Calculated properties

Crystal  Symmetry  System  Method  Remark  Result
L12 Pt3Sc  Pm-3m  structure optimized with r2SCAN  PBEsol + Boltzmann transport with a constant mean free path  not checked against measurements  relative resistivity change in a transverse magnetic field (orbital effect, averaged over three axes, B times mean free path of 100 T nm) 0.88 %; relative resistivity change in a transverse magnetic field (orbital effect, averaged over three axes, B times mean free path of 1000 T nm) 26 %; longitudinal orbital MR ratio [ρ(B) − ρ(0)]/ρ(0) at Bℓ = 100 T nm, three-axis mean 0.53 %; longitudinal orbital MR ratio [ρ(B) − ρ(0)]/ρ(0) at Bℓ = 1000 T nm, three-axis mean 19 %
(100) face of bare copper  -  ordered monolayer of the phosphonic acid C11H25O3P (R-PO(OH)2 → RPO3H* + ½ H2, R = undecyl), coverage 3.94 molecules nm⁻², 1 per surface cell  r²SCAN+rVV10 on rev-vdW-DF2 geometries  not checked against measurements  ΔE_rxn per molecule (vs uncoated surface + gas, negative if favourable) -2.76 eV; work function of the unfunctionalized surface 4.69 eV
separation of gas-phase La(SH) into neutral La and SH fragments  -  -  PBE0-D3(BJ)//ωB97X-D3(BJ)  not checked against measurements; an atom's spin-orbit lowering may be too small  ΔE_diss(0 K) 3.81 eV
AlH3Cl* → AlH2Cl* + H* on Mo(110)  -  -  harmonic transition-state theory on rev-vdW-DF2  this method missed its lab check on barriers; a bond is so stretched that an adsorbate may be little more than its pieces; the program warned about an electronic state; the barrier may be too low, as DFT didn't follow the whole path  log₁₀ of the forward rate constant kf (s⁻¹) at 200 °C 8.5; log₁₀ of the forward rate constant kf (s⁻¹) at 300 °C 9.3; log₁₀ of the forward rate constant kf (s⁻¹) at 400 °C 9.9
amorphous In-Ga oxide (In:Ga = 1:5)  -  O atom (bonded to 2 In and 2 Ga at 1.97 to 2.22 Å), defect-free, quenched sample 2  LAK on r²SCAN geometries  such values missed their lab check; a learned potential made the glass  ¹⁷O C_Q 1.62 MHz
a-Si3N4 with an areal density of 4.3 per nm² for NH2 and 4.3 per nm² for NH  -  reaction [C5H7O2]* + Ru(EtCp)2 → EtCp* + [C5H7O2]Ru(EtCp) (Ru(EtCp)2 = bis(ethylcyclopentadienyl)ruthenium) at a full inhibitor layer of acetylacetone (enol) (bound by Hacac + NH2* → C5H7O2* + NH3; 3.4 per nm²), 1.16 nm² surface unit cell  r²SCAN+rVV10  not checked against measurements; from a constrained structure, not a true saddle; its edge-sharing tetrahedra may be unusually reactive; one patch of a glass that a learned potential made; the slab has a lower form  transition-state energy relative to the separated reactants 6.99 eV; activation energy Ea referenced to the adsorbed state 7.75 eV
reaction Ru(tmm)* → Ru(CH2C(CH)CH2)* + H* on Al-terminated RuAl(100) precovered with 1.9 tmm per nm²  -  1.07 nm² cell, tmm: trimethylenemethane  harmonic transition-state theory on r²SCAN+rVV10//rev-vdW-DF2  the same calculation in rev-vdW-DF2 missed its lab check on clean surfaces' barriers; the barrier may be too low, as DFT didn't follow the whole path; may be too fast, as any rise to the separated fragments isn't counted  log₁₀ of the forward rate constant kf (s⁻¹) at 200 °C -5.2; log₁₀ of the forward rate constant kf (s⁻¹) at 300 °C -2.1; log₁₀ of the forward rate constant kf (s⁻¹) at 400 °C 0.1
fluorite-type CoSi2  Fm-3m  structure optimized with r2SCAN  LAK  -  resistivity–mean free path product, constant-λ approximation 9.41 ×10⁻¹⁶ Ω m²